Computed values

* the reaction Ni(iPr-amd)2* → Ni(iPr-amd)* + iPr-amd* on Al/Ni-terminated NiAl(110) precovered with 0.6 iPr-amd per nm², 1.64 nm² cell, iPr-amd: N,N'-diisopropylacetamidinate: RPBE//rev-vdW-DF2 (remark: the barrier may be far too high, as the top wasn't joined to the reactant; any barrier to entering the layer is left out; no saddle, as the path falls straight to the products) E_max(proposed path) − E(gas-phase reactant) 3.09 eV
* dissociative (e,2e) ionization of gas-phase Cu(OH) to OH⁺ and neutral Cu: B2GP-PLYP-D3(BJ)//ωB97X-D3(BJ) (remark: not checked against measurements) minimum energy thermochemically required for the reaction at 0 K 16.05 eV